Calculated properties

compound; symmetry; theory; result
Mg6Fe16P7; Fm-3m, No. 225; DFT (PBE); magnetic moment per atom 0.23 μ_B/atom
CdPbSeTe; P3m1, No. 156; RPBE; direction-averaged hole mass mh (harmonic mean) 0.576 m₀